DFT results

Crystal & Space group & System & Method & Remark & Result \\
\hline
InGaN2 & Pmc21 & electrons & PBEsol on HSE06 bands & - & drift mobility at 300 K (a) 2900 cm²/(V s); drift mobility at 300 K (b) 2700 cm²/(V s); drift mobility at 300 K (c) 2200 cm²/(V s) \\
Sr2CoIrO6 & P-1, #2 & - & DFT-HSE06 & - & electronic permittivity 6.64; refractive index 2.58; birefringence 0.205; reflectance below the gap 0.194; electronic polarisability 19.2 Å³ per formula unit \\
Tb(SeO3)Cl & Pnma, #62 & evaluated at temperature T = 300 K & DFT-r2SCAN & - & median speed (heat carriers along the worst direction) 1.5 km/s; median lifetime (heat carriers along the worst direction) 8.5 ps \\
potassium diselenide (K2Se2) & P-62m, #189 & - & HSE06 with spin–orbit coupling & - & undoped carriers of each sign (900 K) 1.2e+16 per cm³ \\
yttrium fluoride (YF3) & Cmcm, #63 & evaluated at temperature T = 600 K & DFT-r2SCAN & - & lattice thermal conductivity 3.1 W/(m K); isotopically pure lattice thermal conductivity 3.1 W/(m K); lattice thermal conductivity in 100 nm grains 2.8 W/(m K); lattice thermal diffusivity 0.95 mm²/s; isochoric heat capacity 3.32 MJ/(m³ K); heat capacity weighted anharmonic linewidth percent of frequency 5.8 \\
CuInGeS4 & I-4, #82 & - & DFT-r2SCAN & - & elastic constant (C11) 62.7 GPa; elastic constant (C12) 25.9 GPa; elastic constant (C13) 39.1 GPa; elastic constant (C33) 64.5 GPa; elastic constant (C44) 34.7 GPa; elastic constant (C66) 26.1 GPa \\
Y3Rh9Sn3Si2 & P-62m, #189 & electrons in the conduction band & r2SCAN with spin–orbit coupling & The undoped crystal's own electrons and holes change the coefficient by 10 μV/K or more up to 10²¹ per cm³ at 300 K, up to 10²¹ at 600 K and up to 10²¹ at 900 K, and the second set's often at heavier doping and lower temperature too. Those values hang on the overlap, and on giving electrons and holes the same relaxation time. HSE06 gives these bands no gap & highest power factor over relaxation time (300 K) 4.4 ×10¹⁰ W/(m K² s); highest power factor over relaxation time (600 K) 8.4 ×10¹⁰ W/(m K² s); highest power factor over relaxation time (900 K) 10 ×10¹⁰ W/(m K² s) \\
Ca2MgSbO6 & P21/c & - & DFT-r2SCAN & - & rms displacement at 298 K (Ca, a) 0.089 Å; rms displacement at 298 K (Ca, b) 0.085 Å; rms displacement at 298 K (Ca, c) 0.094 Å; rms displacement at 298 K (Mg, a) 0.080 Å; rms displacement at 298 K (Mg, b) 0.078 Å; rms displacement at 298 K (Mg, c) 0.075 Å \\